Calculated properties

Within LAK on r2SCAN geometries, a Zn atom (bonded to 4 O; to 5 O without the defect; 2.41 Å from the defect) at interstitial H (charge -1; as a hydroxyl; nearest metals Zn at 2.4 Å, Ga at 2.7 Å, In at 2.8 Å, In at 2.9 Å and Zn at 3.3 Å) in amorphous-phase InGaZnO₄ (remark: such values missed their lab check; a learned potential made the glass; metals trap two of the electrons, and in HSE06 such forms are almost never as stable as charge +1; includes a lasting rearrangement of the glass) is found to have a zinc-67 quadrupolar coupling C_Q of 27.8 MHz.